Calculated properties

Compound; Space group; Case; Method; Result
In₂Te; P3̄m1; -; r2SCAN+rVV10, for the best-conducting or the mean polarisation; "ħω at interband Im ε = 1 (best-conducting or mean polarization) 0.36 eV; lowest plasmon energy (best-conducting or mean polarization) 12.64 eV"
SrPtSb-type BaPtAs; -; -; r2SCAN, for the best-conducting or the mean polarisation; "ħω at interband Im ε = 1 (best-conducting or mean polarization) 0.59 eV; lowest plasmon energy (best-conducting or mean polarization) 11.99 eV"
Ga₃HfN₄; P3m1; -; r2SCAN, for the best-conducting or the mean polarisation; ħω at interband Im ε = 1 (best-conducting or mean polarization) 0.52 eV
SrBi; P63/mmc; -; r2SCAN, for the best-conducting or the mean polarisation; "ħω at interband Im ε = 1 (best-conducting or mean polarization) 1.95 eV; lowest plasmon energy (best-conducting or mean polarization) 3.29 eV"
K₄HCl₂; R3̄m; -; r2SCAN, for the best-conducting or the mean polarisation; "ħω at interband Im ε = 1 (best-conducting or mean polarization) 4.87 eV; lowest plasmon energy (best-conducting or mean polarization) 1.52 eV"
CaGaN; P4/nmm; -; r2SCAN+rVV10, for the best-conducting or the mean polarisation; "ħω at interband Im ε = 1 (best-conducting or mean polarization) 0.49 eV; lowest plasmon energy (best-conducting or mean polarization) 12.69 eV"
CsTh₂S₆; Immm; -; r2SCAN+rVV10, for the best-conducting or the mean polarisation; "ħω at interband Im ε = 1 (best-conducting or mean polarization) 1.86 eV; lowest plasmon energy (best-conducting or mean polarization) 11.91 eV"
TiS₂ (titanium disulphide); P3̄m1; wavelength: 633, thickness: 10; r2SCAN, for the best-conducting or the mean polarisation; ħω at interband Im ε = 1 (best-conducting or mean polarization) 0.58 eV